We ran r2SCAN+D3(BJ) on HfZrMoSe6 (R3, #146) and found that its density of states within about 0.2 eV of the Fermi level is 0.342 states/eV per atom, its spin polarisation near the Fermi level is 92.36 % and its largest spin moment on one atom is 1.781 μB.
We ran DFT-PBEsol on V3PtN (Pm-3m, #221) and found that its density of states within about 0.2 eV of the Fermi level is 0.911 states/eV per atom, its shear modulus (Hill average) is 139.1 GPa, its Young's modulus (Hill average) is 356.6 GPa, its elastic constant C11 is 486.3 GPa, its elastic constant C12 is 166.5 GPa and its elastic constant C44 is 126.6 GPa.
We ran BEEF-vdW on Mo4CrMn3 (P4/mmm, #123) (remark: doubtful) and found that its density of states within about 0.2 eV of the Fermi level is 1.192 states/eV per atom, its spin polarisation near the Fermi level is 47.14 % and its largest spin moment on one atom is 1.974 μB.
We ran MS2 on Cs2RbRhO6 (Fm-3m) and found that its density of states within about 0.2 eV of the Fermi level is 1.291 states/eV per atom.